Calculated properties

At the DD-r2SCAN level, a Se_O center in beta-gallium oxide (at the O site with 4 Ga neighbors (average distance 2.01 Å), spin moment 0 μB in the +4 charge state and 1 μB in the +3 charge state, with the +3 charge state in a metastable structure) (remark: it has rearranged away from the named sites; one charge is never the lowest (negative U); an unsure charge correction; from an extrapolated curve; such values missed their lab check) shows a relaxation energy in charge state +3, from the equilibrium geometry of charge state +4 of 2.38 eV and a Huang–Rhys factor in charge state +3, starting from the geometry of charge state +4 of 58.